Simulation summary

Pd3V2S8 (#55) by hybrid DFT (HSE06) → calculated lowest direct bandgap 1.13 eV, bandgap calculated with spin–orbit coupling (SOC) 1.04 eV